{"formula": "ZrSe2", "sg": "R-3m, #166", "measured": "ZrSe2 (1T, P-3m1): band gap = 1.1 eV", "xc": "r2SCAN+D3(BJ)", "remark": "doubtful: two programs disagree under rev-vdW-DF2", "computed band gap [eV]": 0.6}
{"formula": "NbWCr4", "sg": "Pmma, #51", "xc": "PET-OMat-S (machine-learned potential)", "remark": "without LO-TO splitting", "highest zone-center phonon frequency [cm⁻¹]": 393}
{"formula": "InGaAl3O8", "sg": "Cm, #8", "xc": "LDA", "remark": "doubtful: it includes the strain energy of another functional's geometry", "formation energy [eV per atom]": -2.7}
{"formula": "Nb2Mo5Co", "sg": "Pmmm, #47", "xc": "PET-OMat-S (machine-learned potential)", "bulk modulus [GPa]": 215}
{"formula": "Pb3STe2", "sg": "P-3m1, #164", "xc": "PET-OMat-S (machine-learned potential)", "shear modulus (Hill average) [GPa]": 19.41, "Young's modulus (Hill average) [GPa]": 50.18, "Poisson's ratio (Hill average)": 0.292, "longitudinal speed of sound in a polycrystal [km/s]": 2.921, "transverse speed of sound in a polycrystal [km/s]": 1.583, "elastic Debye temperature [K]": 164.8}
{"formula": "MnFe8Pd2Ni", "sg": "Pmm2, #25", "case": "+2.4% uniaxial strain parallel to [001]", "xc": "PBEsol", "remark": "doubtful", "density of states within about 0.4 eV of the Fermi level [states/eV per atom]": 1.115, "spin polarisation near the Fermi level [%]": -22.69, "largest spin moment on one atom [μB]": 2.686, "energy relative to the unstrained cell [meV/atom]": 2.831, "uniaxial stress, positive in tension [GPa]": 3.253}
{"formula": "V5MnFe4", "sg": "P4/mmm, #123", "xc": "PET-OMat-S (machine-learned potential)", "elastic constant C44 [GPa]": 78.87, "Poisson's ratio (Hill average)": 0.349, "longitudinal speed of sound in a polycrystal [km/s]": 6.336, "transverse speed of sound in a polycrystal [km/s]": 3.054, "elastic Debye temperature [K]": 447.8}
{"formula": "La2Pd4Sn3Si", "sg": "P-4m2, #115", "xc": "HSE06", "density of states within about 0.2 eV of the Fermi level [states/eV per atom]": 0.421}